* hollow-site C adatom dangling bond backed by three Si near the SiO₂/4H-SiC interface on the polar faces (model 3), 0.5 Å into the amorphous SiO2 from interface 1, the Si face, (0001), of 4H-SiC against SiO2, total charge 0, reaction: C• + H2 → C-H + H: HSE06 + transition-state theory with a kT/h prefactor (remark: one path at one site in one model; the products have a lower arrangement; this method missed its lab check) log10 k_−1 (k_−1 in s⁻¹, reverse step, ZPE-corrected) at 125 °C 8.2, log10 k_−1 (k_−1 in s⁻¹, reverse step, ZPE-corrected) at 400 °C 10.4
* Ge dangling-bond defect (three Si nearest neighbors) near the interface of SiO₂ with (001)-oriented relaxed Si₀.₇₅Ge₀.₂₅, 0.5 Å into the Si0.75Ge0.25 from interface 2, total charge 0, reaction: Ge• + H2O → Ge-OH + H: LC-ωPBE + transition-state theory with a kT/h prefactor (remark: one path at one site in one model; the released atom ends up bonded, not free; an end point may not be fully relaxed; not checked against measurements) log10 k_−1 (k_−1 in s⁻¹, reverse step, ZPE-corrected) at 125 °C 2.4, log10 k_−1 (k_−1 in s⁻¹, reverse step, ZPE-corrected) at 400 °C 6.9
* Si dangling bond with one Ge, one O and one Si neighbour near the interface of HfO₂/SiO₂ on (001)-oriented Si₀.₅Ge₀.₅ strained to Si, 0.4 Å into the Si0.5Ge0.5 from interface 4, the lower (001) face of Si0.5Ge0.5 against SiO2, total charge 0, reaction: Si• + H2O → Si-OH + H: HISS + transition-state theory with a kT/h prefactor (remark: one path at one site in one model; the released atom ends up bonded, not free; not checked against measurements) log10 k_−1 (k_−1 in s⁻¹, reverse step, ZPE-corrected) at 125 °C -8.2, log10 k_−1 (k_−1 in s⁻¹, reverse step, ZPE-corrected) at 400 °C 0.7
* an N vacancy near the interface of pseudomorphic Al0.25Ga0.75N on GaN(0001), 4.2 Å into the GaN from interface 1, the Ga face, (0001), of GaN against Al0.25Ga0.75N, total charge +1, reaction: the N vacancy + H2 → 2 H on its cations: HSE06 + transition-state theory with a kT/h prefactor (remark: one path at one site in one model; not checked against measurements) log10 k_−1 (k_−1 in s⁻¹, reverse step, ZPE-corrected) at 125 °C -11.0, log10 k_−1 (k_−1 in s⁻¹, reverse step, ZPE-corrected) at 400 °C -1.0
* Ge dangling-bond centre with two Ge and one Si neighbours near the interface of SiO₂ and relaxed Si₀.₂₅Ge₀.₇₅(001), 0.5 Å into the Si0.25Ge0.75 from interface 2, total charge 0, reaction: Ge• + H2O → Ge-OH + H: HSE06 + transition-state theory with a kT/h prefactor (remark: one path at one site in one model; the bonds that change differ from those named; the released atom ends up bonded, not free; may include a change elsewhere in the stack; not checked against measurements) log10 k_−1 (k_−1 in s⁻¹, reverse step, ZPE-corrected) at 125 °C 3.5
* Ga dangling bond (back-bonds to two As and one O) near Al₂O₃ on In₀.₅Ga₀.₅As(001) with a cation-terminated surface, 0.5 Å into the In0.5Ga0.5As from interface 2, the lower cation-terminated (001) face of In0.5Ga0.5As against Al2O3, total charge 0, reaction: among the atoms of Ga-H + H′2, a step that breaks In-H and H-H and forms Ga-H, In-O and H-H: HSE06 + transition-state theory with a kT/h prefactor (remark: one path at one site in one model; a more direct path may be much lower; not checked against measurements) log10 k_−1 (k_−1 in s⁻¹, reverse step, ZPE-corrected) at 125 °C 3.9, log10 k_−1 (k_−1 in s⁻¹, reverse step, ZPE-corrected) at 400 °C 7.8